{"compound": "Hf2Si", "space_group": "#140", "system": "exchange of a host Hf atom with a neighboring Hf vacancy, 3.11 Å jump with fractional vector 0.19, -0.19, -0.5", "method": "RPBE + a wind-force scattering model", "remark": "the same calculation in r2SCAN missed its lab check; its sign is often wrong in transition metals", "electromigration wind-force coefficient K, Z*_wind × ρ, with j parallel to the jump vector (negative = force in the direction of electron flow) [μΩ·cm]": 423}
{"compound": "AlN:Lu (8.33 cat%), layered hexagonal structure with the layers fixed flat", "system": "clamped to the wurtzite phase's (0001) plane at -3% biaxial strain, one quasi-random Al44Lu4N48 cell", "method": "HSE06 on r2SCAN+rVV10 geometries", "remark": "not checked against measurements", "energy above the wurtzite film [meV per formula unit]": 657.6}
{"compound": "monoclinic HfO2", "space_group": "P21/c", "system": "Mo on Hf's site, charge -1, spin 3/2, about C1 symmetry", "method": "r2SCAN on HSE06 geometries", "sum of Hf atomic spin populations [electrons]": 0.09, "sum of Mo atomic spin populations [electrons]": 2.40, "sum of O atomic spin populations [electrons]": 0.52}
{"compound": "Na + Pb system (two neutral atoms in free space)", "system": "lowest electronic state found, spin-unrestricted", "method": "scalar-relativistic r2SCAN", "⟨S²⟩ at 2 Å": 3.76, "⟨S²⟩ at 2.2 Å": 3.76, "⟨S²⟩ at 2.4 Å": 3.76, "⟨S²⟩ at 2.6 Å": 3.76}
{"compound": "the reaction CNH* → CN* + H* on Si-terminated C49-TiSi2(021) (axes a < c < b)", "method": "harmonic transition-state theory on r2SCAN+rVV10//rev-vdW-DF2", "remark": "the same calculation in rev-vdW-DF2 missed its lab check on barriers", "lg(k_fwd/s⁻¹) at 200 °C": 5.0, "lg(k_fwd/s⁻¹) at 300 °C": 6.6, "lg(k_fwd/s⁻¹) at 400 °C": 7.7, "log10 of the backward rate constant in site⁻¹ s⁻¹ at 300 °C and unit coverages": 4.6}
{"compound": "SiCl(ads) → Cl(ads) + Si(ads) on δ-Ni2Si(100) (Ni-terminated, cell axes b < a < c)", "method": "harmonic transition-state theory on rev-vdW-DF2", "remark": "this method missed its lab check on barriers; the saddle is mainly another motion than the bond's breaking", "lg(k_fwd/s⁻¹) at 200 °C": 8.9, "lg(k_fwd/s⁻¹) at 300 °C": 9.5, "lg(k_fwd/s⁻¹) at 400 °C": 9.9}
{"compound": "clean tungsten (110) surface", "system": "reaction Zr(NMe2)4 → C8H23N4Zr* + H* (by C-H scission; Zr(NMe2)4 = tetrakis(dimethylamido)zirconium) at a full inhibitor layer of acetic acid (bound by AcOH → C2H3O2* + ½ H2; 7.4 per nm²), 1.48 nm² cell, gas at 10 Pa", "method": "transition-state theory on optB88-vdW//r2SCAN+rVV10", "remark": "not checked against measurements; assumes that the H is carried off; the inhibitors move aside, over an unknown barrier; with estimated vibrations", "base-10 logarithm of the per-site net rate in s⁻¹ at 150 °C, assuming no competing reactions": -30.0, "base-10 logarithm of the per-site net rate in s⁻¹ at 250 °C, assuming no competing reactions": -25.6, "base-10 logarithm of the per-site net rate in s⁻¹ at 350 °C, assuming no competing reactions": -22.6}
{"compound": "decomposition of surface-bound HCHO to surface-bound CH2 and oxygen adatom on Rh(211)", "method": "optB88-vdW//rev-vdW-DF2", "remark": "not checked against measurements", "reaction energy relative to isolated adsorbed species, without coadsorbate interactions [eV]": -0.29}
{"compound": "fcc Cu(100) with an ordered (1×1) O monolayer", "system": "primitive surface cell", "method": "LAK + Boltzmann transport", "remark": "the same calculation in r2SCAN missed its lab check; the layer's order was imposed; the layer has no moiré or disorder to scatter from", "diffuse scattering fraction 1 - p (0 for specular scattering)": 0.003, "Δρ·d per surface, thick-film limit [μΩ cm nm]": 0.04}
{"compound": "wurtzite ZnO doped with 16.7% Cd on the cation sites", "system": "stress-free, one quasi-random Zn40Cd8O48 cell, uniform polarization reversal through the layered hexagonal structure", "method": "r2SCAN+rVV10", "remark": "this method missed its lab check; real films switch at far lower fields", "intrinsic coercive field from the maximum slope of the switching path, forward [MV/cm]": 16.4, "intrinsic coercive field from the maximum slope of the switching path, backward [MV/cm]": 16.3}
{"compound": "ordered Hf0.5Zr0.5O2", "space_group": "#7", "system": "O–H defect pair (O_{i}–H_{i}), polar orthorhombic phase, Hf and Zr in alternate (001) planes, charge 0, spin 1/2, about C1 symmetry, nucleus: Hf with 7 O at 2.02 to 2.25 Å, 2.08 Å from the atom with the most spin", "method": "r2SCAN on HSE06 geometries", "remark": "this charge is never the stable one", "∫(ρ↑ − ρ↓) dV over the atom's Voronoi cell [electrons]": -0.013}
{"compound": "bare Si(100), with buckled dimers (p(2×2))", "system": "Mo atom (in Cl2MoO; bonded to O and 2 Cl, and to Si of the surface) of reacted MoOCl4 (split into Cl2MoO (on Si) and 2 × Cl (on Si)), coverage 0.85 per nm²", "method": "r2SCAN+rVV10", "remark": "other products may be lower", "length of the Mo–O bond [Å]": 1.86, "smallest bond length d(Mo–Cl) [Å]": 2.23, "Mo-Cl bond length (max) [Å]": 2.32, "Mo–Si bond length to the surface [Å]": 2.32, "height above the topmost non-hydrogen atom of the adsorbate-free surface [Å]": 1.8}